crystal; case; method; remark; result
a free-standing (001) film of 12 cation layers cut from polar orthorhombic (Pca21) ZrO2; polar axis c, 1×2 cell, with 1 × (O²⁻ added on the positive face and O²⁻ taken off on the negative face) per 53 Å² cell; r2SCAN+rVV10; not checked against measurements; "cation interlayer distance d_1,2, counted from the positive polar face 2.572 angstrom; cation interlayer distance d_2,3, counted from the positive polar face 2.511 angstrom; cation interlayer distance d_3,4, counted from the positive polar face 2.511 angstrom; cation interlayer distance d_4,5, counted from the positive polar face 2.537 angstrom; cation interlayer distance d_5,6, counted from the positive polar face 2.537 angstrom; cation interlayer distance d_6,7, counted from the positive polar face 2.540 angstrom"
a free-standing (010) film of 6 cation layers cut from monoclinic (P21/c) HfO2; with 2 × (O replaced by NH) on each face per 26 Å² cell; r2SCAN+rVV10; not checked against measurements; "interlayer spacing between cation layers 1 and 2 (numbered from the surface, averaged over both faces) 2.259 angstrom; interlayer spacing between cation layers 2 and 3 (numbered from the surface, averaged over both faces) 2.634 angstrom; interlayer spacing between cation layers 3 and 4 (numbered from the surface, averaged over both faces) 2.576 angstrom"
a free-standing (101) film of 12 cation layers cut from polar orthorhombic (Pca21) Hf0.5Zr0.5O2; polar axis c, Hf and Zr in alternate planes, 1×2 cell, with 1 × (O²⁻ added on the positive face and O²⁻ taken off on the negative face) per 74 Å² cell; r2SCAN+rVV10; not checked against measurements; "cation interlayer distance d_1,2, counted from the positive polar face 1.462 angstrom; cation interlayer distance d_2,3, counted from the positive polar face 1.979 angstrom; cation interlayer distance d_3,4, counted from the positive polar face 1.797 angstrom; cation interlayer distance d_4,5, counted from the positive polar face 1.812 angstrom; cation interlayer distance d_5,6, counted from the positive polar face 1.814 angstrom; cation interlayer distance d_6,7, counted from the positive polar face 1.819 angstrom"